Simulation summary

Calculations on orthorhombic Ca<sub>3</sub>Pt<sub>2</sub>Au (Cmmm, #65) with GGA-PBEsol yield a bulk modulus B<sub>0</sub> of 72 GPa.